{"compound": "tetragonal NaBGeO4", "space_group": "I-4", "method": "DFT-PBEsol", "remark": "without LO-TO splitting", "highest-frequency Γ mode without LO–TO splitting [cm^-1]": 927}
{"compound": "orthorhombic AuTlSb", "space_group": "Pna21", "system": "In substitutional on Tl (site 2 of 2), 1 out of 8", "method": "AM05", "density of states within about 0.4 eV of the Fermi energy [states/eV per atom]": 0.308}
{"compound": "Sr2Ag4SnGe3", "space_group": "C222", "system": "Li substituting for Ag (site 1 of 3), 1 in 12", "method": "DFT (r2SCAN)", "unit-cell parameter a [angstrom]": 6.252, "lattice parameter b [angstrom]": 6.273, "unit-cell parameter c [angstrom]": 11.48, "⟨d⟩ from the doped site to its 4 NNs [angstrom]": 2.669, "change in average atomic volume [%]": -0.200}
{"compound": "rhombohedral Ca2Mg3Ga", "space_group": "R-3m", "method": "hybrid DFT (HSE06)", "heat of formation [eV per atom]": -0.2}